orthorhombic Ti$_{3}$NTe (Cmcm, no. 63), neutral H$_\text{i}$ center, 30-atom simulation cell by PBEsol → density of states within about 0.4 eV of the Fermi level 0.678 states/eV per atom
tetragonal CoIn$_{6}$ (P4/mmm, no. 123), neutral V$_\text{In}$ center (site 3 of 3), In-rich environment, 28 atoms per supercell by LDA (remark: doubtful: it includes the strain energy of another functional's geometry) → formation energy 0.49 eV